Simulation summary

Within r2SCAN, Cu3InAl2 [P4/mmm] is found to have an energy of formation of -0.06 eV per atom. Within HSE06, CdAg5 [F-43m] (remark: without LO-TO splitting) is found to have a top optical phonon of 246 cm⁻¹.